Calculated properties

We ran r2SCAN+rVV10//rev-vdW-DF2 on the decomposition of surface-bound MoCl₄ to surface-bound MoCl₃ and Cl on Mo(110) with 6.2 coadsorbed O atoms per nm² (lateral cell area: 1.12 nm²) (remark: the same calculation in rev-vdW-DF2 missed its lab check on clean surfaces' barriers; the layer rearranges into a higher form than its reference, and a lower one may exist; it may split as it lands) and found that its intrinsic activation energy of the surface step, from the adsorbed reactant is 0.41 eV.
We ran RPBE//rev-vdW-DF2 on the dissociation of adsorbed CH₃C(C)C(CH₂)CH₂ into adsorbed CH₃C(C)C(CH)CH₂ and H on Ru(101̄5) and found that its intrinsic activation energy of the surface step, from the adsorbed reactant is 1.04 eV.